Computed values

Crystal, Space group, System, Method, Remark, Result, lab value
Cu3Ti-type Cu3Sn, -, (001)-oriented surface, "BEEF-vdW, on RPBE's structures", -, H adsorption energy (BEEF-vdW) 0.00 eV, -
B19 MoIr, Pmma, dilute Ca solute, r2SCAN meta-GGA, -, solution energy of Ca relative to its pure element 2.29 eV; enthalpy of solution of Ca at saturation 2.84 eV; relaxation volume of the Ca solute 6.8 Å3, -
Fe2Ge2Y, "I4/mmm, No. 139", -, r2SCAN meta-GGA, -, volume 16.7 Å³/atom, -
GaNaTe4Zn2, "I-42m, No. 121", -, HSE06 hybrid DFT, -, calculated bandgap 1.87 eV, -
PbBr4 (lead(IV) bromide), "P2_1/c, No. 14", -, r²SCAN+rVV10, -, shear modulus 5 GPa; modulus of elasticity 13 GPa, -
Sb2Sr, "C2/m, No. 12", -, r2SCAN meta-GGA, -, bulk modulus B 35 GPa, -
MgB7 (magnesium heptaboride), "Imma, No. 74", B-site Mo, "r²SCAN, against HSE06's band edges", -, "position of the defect's donor level below E_CBM 0.98 eV; defect acceptor level above the valence band edge 1.70 eV; trap depth of the deepest defect level, relative to the nearest band edge 0.98 eV; defect emission peak energy 0.97 eV; classical carrier capture barrier ΔEb 1.12 eV", -
Hf6CO, P-31c, -, r²SCAN+rVV10, -, total magnetic moment per atom 0.00 μB per atom, -
Zn15BeTa8N24, P1, -, r²SCANh, -, volume 12.4 Å³/atom, -
In3Rh4Sc, "I4/mmm, No. 139", neutral In-site vacancy, r2SCAN meta-GGA, -, change in net spin moment caused by a single vacancy 0.00 μB, -
Sc4As3, I-43d, (310) surface, r2SCAN meta-GGA, -, surface formation energy 1.12 J/m^2, -
MnPd7, Fm-3m, (111) surface, r2SCAN meta-GGA, -, surface formation energy 1.54 J/m^2, -
ThTl3, "Pm-3m, No. 221", -, r2SCAN meta-GGA, -, shear modulus 26 GPa; modulus of elasticity 70 GPa, -
Na2Mg(CO3)2, R-3, -, r2SCAN meta-GGA, -, E_form -2.04 eV atom⁻¹, -
Ag2Nb3, "I4/mmm, No. 139", (001)-oriented surface, r2SCAN meta-GGA, -, energy of hydrogen adsorption with the regularized-restored SCAN (r²SCAN) functional -0.44 eV; energy of chlorine adsorption with the regularized-restored SCAN (r²SCAN) functional -1.69 eV; hydrogen adsorption energy minus chlorine adsorption energy with the r2SCAN meta-GGA functional 1.25 eV, -
Pb3TeO6, C2/m, -, vdW-DF-cx, with spin-orbit coupling, energy relative to competing phases 33 meV per atom, -
NSc3Zn3, "Fd-3m, No. 227", -, r²SCAN+rVV10, -, volume 15.3 Å³/atom, -
Au6CaGe2, "P4/mmm, No. 123", -, r2SCAN meta-GGA, -, volume 19.2 Å³/atom, -
HgCd7Te8, F-43m, -, r²SCAN+rVV10, -, D_calc 6.01 g/cm³; energy relative to competing phases 2 meV per atom; cohesive energy Ec 2.33 eV atom⁻¹, -
Ag3PS4 (silver tetrathiophosphate), "Pmn2_1, No. 31", -, TASK, -, calculated difference between the minimum direct gap and the fundamental gap with the TASK functional 0.00 eV, -
Hg2NiO6Te, "R-3, No. 148", -, r2SCAN meta-GGA, -, largest atomic magnetic moment 1.67 μB; volume magnetization μ0M 0.00 T; energetic preference for ferromagnetism over the lowest-lying alternative ordering -11 meV per magnetic atom, -
Ba8Sr8HfTi15O48, Imm2, -, r²SCANh, -, bandgap calculated with spin–orbit coupling (SOC) 3.14 eV; D_calc 5.77 g/cm³; energy relative to competing phases 15 meV per atom, -
LaCuOS (lanthanum copper oxysulfide), "P4/nmm, No. 129", -, "r²SCAN+U ΔSCF, scaled to measurement", -, estimated energy of the first Ce³⁺ 4f–5d absorption band 2.80 eV, -
InPSeZn, "R3m, No. 160", (11-20)-oriented surface, r²SCAN+rVV10, -, ionisation energy 5.66 eV, -
C3N2Zr5, "R-3m, No. 166", -, r2SCAN meta-GGA, -, shear modulus 181 GPa; modulus of elasticity 435 GPa, -
AgAu, "R-3m, No. 166", -, r2SCAN meta-GGA, -, E_form -0.06 eV atom⁻¹, "Ag0.5Au0.5 (alloy, Fm-3m): formation enthalpy = -0.95 kcal/mol (solid solution)"
Gd2HfN3, "C2/m, No. 12", -, r2SCAN meta-GGA, -, D_calc 10.70 g/cm³; energy relative to competing phases 6 meV per atom; cohesive energy Ec 6.66 eV atom⁻¹; DOS at the Fermi level 0.19 per eV per atom, -
Ba2ZnO3, C2/c, -, "an optimally tuned hybrid (PBE-based, with a spin-orbit correction)", -, calculated Eg^dir − Eg (optimally tuned hybrid) 0.01 eV, -
half-Heusler BiCoZr, -, -, r2SCAN meta-GGA, -, E_form -0.42 eV atom⁻¹, -
Be6GaIr5, "Immm, No. 71", -, r2SCAN meta-GGA, -, elongation of the equilibrium crystal shape 1.05; flatness of the Wulff construction 1.06; relative area of the most exposed facet family in the Wulff construction 26 %; Wulff-shape surface energy Σγ_hkl A_hkl/ΣA_hkl 2.428 J/m^2; formation energy of a 5-nanometer particle -0.404 eV atom⁻¹; sphericity Ψ of the equilibrium particle shape 0.95, -
Al4CN3Ti8, "P-3m1, No. 164", -, r2SCAN meta-GGA, -, total magnetic moment per atom 0.00 μB per atom, -
huntite-type thulium aluminum borate, -, -, r²SCAN+rVV10, -, shear modulus 95 GPa; modulus of elasticity 248 GPa, -